amorphous Ga-Zn oxide (Ga:Zn = 2:1), O atom (bonded to 2 Ga and 1 Zn; 2.60 Å from the defect) at an O vacancy holding one H (charge -1; as H on metal; the missing O was bonded to 3 Ga; nearest metals Ga at 1.2 Å, Ga at 1.8 Å, Ga at 2.8 Å, Ga at 2.9 Å and Zn at 3.5 Å) by HSE06 on r2SCAN geometries (remark: such values missed their lab check; a learned potential made the glass; metals trap two of the electrons) -> ¹⁷O quadrupolar coupling constant C_Q 6.06 MHz
rutile SnO2 (P42/mnm), Nb on Sn's site next to Zn on Sn's site, charge 0, spin 1/2, about Cs symmetry, nucleus: Sn with 6 O at 2.00 to 2.17 Å, 2.17 Å from the atom with the most spin by DD-PBE0 on HSE06 geometries (remark: the isotropic part lacks core polarization) -> isotropic ¹¹⁹Sn hyperfine coupling constant A_iso 116 MHz, axial component b of the tin-119 hyperfine tensor (A∥ = A_iso + 2b) 6.15 MHz
amorphous SiO2 with one OH group to six Si (modelled as Si36O75H6), one Cl2 molecule, at one cell's bottleneck, in a ring of 10 Si and 10 O atoms, centred 1.65 Å from the nearest atom of the undisturbed glass, closest contact Cl to H 2.58 Å, at the transition state by r2SCAN+rVV10 (remark: the glass is a bond-switching model) -> largest harmonic wavenumber of the guest species with the host immobilized 560 cm⁻¹, ω_harm of the guest (2nd highest mode, fixed host) 210 cm⁻¹, 3rd highest harmonic frequency of the guest (host atoms fixed) 170 cm⁻¹, 4th highest harmonic vibrational wavenumber of the guest in the rigid glass 110 cm⁻¹, 5th highest harmonic vibrational wavenumber of the guest in the rigid glass 90 cm⁻¹
gaseous GaH3(NMe3), name: trihydrido(trimethylamine)gallium by binary-encounter-Bethe (BEB) theory on G0W0 levels//ωB97X-D3(BJ) (remark: not checked against measurements) -> total EI cross section (70 eV) 15.4 Å², total EI cross section (100 eV) 15.0 Å², total EI cross section (200 eV) 12.1 Å², total EI cross section (500 eV) 7.36 Å², total EI cross section (1000 eV) 4.57 Å²
InP, As_In, μ_tot(q = +2) = 0 μB, μ_tot(q = +1) = 1 μB by DD-r2SCAN (remark: such values missed their lab check) -> energy released on relaxing charge state +2 from the equilibrium geometry of charge state +1 to its own 0.26 eV, Huang–Rhys S of the final charge state +2 after a vertical transition at the geometry of charge state +1 10, ħΩ (charge +2, +2/+1 configuration coordinate) 25 meV, energy released on relaxing charge state +1 from the equilibrium geometry of charge state +2 to its own 0.28 eV, Huang–Rhys S of the final charge state +1 after a vertical transition at the geometry of charge state +2 11, ħΩ (charge +1, +2/+1 configuration coordinate) 24 meV
pristine Cu2O (111) facet, C atom (bonded to H and 2 C) of intact adsorbed acetylacetone (enol), surface coverage 0.81 nm⁻² by r2SCAN ΔSCF on r2SCAN+rVV10 geometries (remark: not checked against measurements; another termination may be more stable; the surface is metastable, as it has a lower form; includes a rearrangement of the slab) -> initial-state part of the C 1s shift (relative to C bonded to H and 2 C in gaseous Hacac) 1.44 eV
amorphous InGaZnO4 with 6.9 OH/nm², gain peak (mostly the O-H stretch of weakly hydrogen-bonded OH bonded to Ga and In) in the infrared difference spectrum (after less before, reacting groups only, field normal to the surface, 20 cm-1 line width) of the step O-H* + SiH3(NiPr2) → O-SiH3* + HNiPr2, 1.2 nm² supercell by r2SCAN+rVV10 (remark: such values missed their lab check in r2SCAN+rVV10; one small patch, and a learned potential made the glass; the product may have lower forms) -> band position (harmonic approximation) 3674 cm⁻¹
monoclinic ZrO2 (#14), (V_O + La_Zr) complex, charge 0, spin 1/2, on the O site with 3 Zr at a mean 2.09 Å, about C1 symmetry, nucleus: O with 4 Zr at 2.09 to 2.28 Å, 2.09 Å from the atom with the most spin by r2SCAN on HSE06 geometries -> ¹⁷O quadrupole coupling constant -0.77 MHz, ∫(ρ↑ − ρ↓) dV over the atom's Voronoi cell 0.011 electrons
a parallel bilayer of CdI2-type ZnBr2 sliding from AbC AbC to AbC BcA stacking, sites lettered from the bottom, anions in capitals by r2SCAN+rVV10 (remark: not checked against measurements; rough, as the fitted sliding curve is poor; the shear stress is rough) -> maximum interlayer shear stress for sliding out of AbC AbC stacking 216 MPa
a-InGaO (In:Ga = 2:1), In atom (bonded to 6 O; 3.18 Å from the defect) at interstitial H (charge +1; as a hydroxyl; nearest metals In at 2.5 Å, In at 2.6 Å, In at 2.8 Å, Ga at 2.8 Å and In at 3.1 Å) by r²SCAN (remark: not checked against measurements; a learned potential made the glass; without the cell's charged background, about 0.2 eV higher per unit of positive charge; with the core hole its sign may differ) -> In 1s BE shift (initial state only) vs. mean In BE of the defect-free film -0.08 eV, In 1s BE shift (initial state only, same atom, defective minus pristine) 0.10 eV
bixbyite In2O3, (F_i + Ga_In) complex, charge 0, spin 1/2, on the In site with 6 O at a mean 2.18 Å, about C1 symmetry, nucleus: In with 6 O at 2.13 to 2.24 Å, 3.47 Å from the atom with the most spin by HSE (remark: the isotropic part lacks core polarization) -> isotropic hyperfine coupling constant a_iso for ¹¹⁵In -17.3 MHz, b(¹¹⁵In) (A∥ = a + 2b) -0.54 MHz
gaseous Fe(CO)4(NH3), name: amminetetracarbonyliron by binary-encounter-Bethe (BEB) theory on G0W0 levels//ωB97X-D3(BJ) (remark: not checked against measurements) -> total EI cross section (50 eV) 17.3 Å², total EI cross section (70 eV) 19.3 Å², total EI cross section (100 eV) 19.8 Å², total EI cross section (200 eV) 17.2 Å², total EI cross section (500 eV) 11.0 Å², total EI cross section (1000 eV) 6.89 Å²
clean NiO(100) slab, etch step SF4(g) → F (on 1 Ni) + SF3 (on 2 Ni and 1 O), with the surface's Ni-O parted (SF4 breaking its S-F bond), surface unit cell of 1.38 nm² by r2SCAN+rVV10 (remark: not checked against measurements; no Hubbard U) -> reaction energy with the separated reactants as the zero of energy -0.76 eV
ordered Mg0.125Zn0.875Se (#216), Ni_Mg, alloy with ordered site occupancies by DD-RSH-CAM -> r_min(Ni–Se), charge state q = 0 2.46 Å, Ni displacement from the ideal lattice site, charge state 0 0.08 Å
bare (10-10) β-Si3N4, surface Si atom (bonded to 3 N, and to O of the adsorbate; 0.2 Å above the adsorbate-free surface's top heavy atom) beside intact adsorbed MeOH, surface coverage 0.76 nm⁻² by r2SCAN+rVV10 -> smallest bonded Si–N distance 1.65 Å, Si-N bond length (max) 1.68 Å, surface–adsorbate Si–O bond length 1.82 Å
a-InZnO (In:Zn = 1:2), Zn atom (with a share of the trapped electrons; neighbours O at 1.90 and 2.05 Å; nearest metal Zn at 2.39 Å; 1.72 Å from the defect) at an O vacancy (charge 0; the missing O was bonded to 1 In and 3 Zn; nearest metals Zn at 1.7 Å, Zn at 1.8 Å, In at 2.2 Å, Zn at 2.7 Å and In at 3.0 Å) by r2SCAN ΔSCF (remark: not checked against measurements; a learned potential made the glass; it may ionize in a larger cell; includes a lasting rearrangement of the glass) -> ΔE_B(Zn 2p) with respect to the pristine-film Zn average 0.18 eV